According to HISS, O interstitial near the amorphous Al2O3/amorphous In3GaZn2O8 interface (in amorphous Al2O3, 5.0 Å away from interface 2, relaxed coordination 2 × Al + 1 × O in charge state 0 and 3 × Al in charge state -2) (remark: one site in one model; its depth differs with its charge; the same calculation in HSE06 missed its lab check) has a thermodynamic charge-state transition energy (0/-2) measured from the valence band top of amorphous In3GaZn2O8 of 2.09 eV.